Simulation summary

crystal	symmetry	theory	result
monoclinic HfO7SiY2	Cm, no. 8	DFT (PBEsol)	volume 14.4 Å³/atom
cubic ordered Al0.75In0.25As	P-43m, no. 215	GW (G0W0@PBE)	calculated smallest direct gap 1.868 eV